Q: What does HSE06 hybrid DFT give for Sc(OCN)(OH)2 (space group Cc)?
A: The calculated band gap is 6.39 eV.

Task: estimate the HSE06 hybrid DFT result for PoSn (space group R3m) (remark: without spin-orbit coupling).
Answer: calculated band gap 0.19 eV

Task: estimate the HSE06 hybrid DFT result for Cu2O4Ra (space group Cmmm).
Answer: calculated band gap 2.74 eV

Q: What does HSE06 hybrid DFT give for MnV (space group Pm-3m)?
A: The calculated band gap is 0.00 eV.

Q: What does HSE06 hybrid DFT give for FeSSe (space group Pbca)?
A: The calculated band gap is 2.25 eV.

Q: What does r2SCAN+D4 give for Hf2Te2Ti (space group I4/mmm)?
A: The calculated band gap is 0.00 eV.

Task: estimate the HSE06 hybrid DFT result for HIRb2Te (space group R3m).
Answer: calculated band gap 3.64 eV

Q: What does DD-r2SCANH give for Na2S3 (space group C2/c)?
A: The calculated band gap is 2.81 eV.

Q: What does r2SCAN+rVV10 give for H3NO4 (space group R3c)?
A: The calculated band gap is 4.31 eV.

Task: estimate the r2SCAN+U+rVV10 result for BCuF5 (space group C2/m).
Answer: calculated band gap 3.38 eV

Task: estimate the HSE06+D3 result for HfS4Sn (space group P2/m).
Answer: calculated band gap 0.69 eV

Q: What does r2SCAN meta-GGA give for AsFe2Mn2Se2 (space group P4/nmm)?
A: The calculated band gap is 0.00 eV.